## α-cristobalite SiO2(101) with 4.9 single silanols per nm², band of the symmetric Si-C stretch of CH3 bonded to Si (mixed with the symmetric Si-O stretch of O bonded to two Si; one mode per cell) at the reacting site before the step O-SiMe3* + BCl3 → O-BCl2* + SiMe3Cl (earlier: SiMe3(NMe2) binds at O-H and loses NMe2 as HNMe2), 1.6 nm² cell
r2SCAN+rVV10 results
average bond length for the stretching mode: 1.860 angstrom
longitudinal Cartesian force constant between the bonded atoms: 15.3 eV/Å²